Computed values

Ga for Si in plane 2 (site 2, with 4 Si as neighbours) at a contact of amorphous Ti0.33Si0.67 on Si, sample 4
functional: DFT (r2SCAN)
volume increase due to the dopant: 1.14 Å^3
E_res after dopant removal: 0.0012 eV
magnitude of the volume change remaining once the dopant is removed: 0.0091 Å^3

aluminum impurity occupying silicon site 4 in plane 3, surrounded by 4 Si, at an amorphous Co0.50Si0.50 contact on silicon (sample 3)
functional: HSE06 + SOC
impurity segregation energy from the bulk: -0.51 eV
n-SBH change: 0.560 eV

B substituting for Si in atomic layer 2 of the interface between amorphous Ti0.50Si0.50 and Si (site 4, coordinated by 1 Ti and 4 Si, sample 7)
functional: r2SCAN (our DFT code, unrelaxed, k points: 4)
impurity segregation energy from the bulk: -0.28 eV
n-SBH change: 0.201 eV

Si hopping along Si⁰-Si³⁺-O at a Si(111)/SiO2 interface, model A (entry 45: Si-Si 2.36 Å, Si-O-Si 141°) at -2.0% strain
functional: r2SCAN (CP2K, relaxed)
energy of formation relative to the atom in the silicon crystal: 4.27 eV